DFT results

According to r2SCAN meta-GGA, Sc3Zr2N4 (C2/m) (elements: metals) has a lowest formation energy of an A_B + B_A antisite defect pair of -0.05 eV.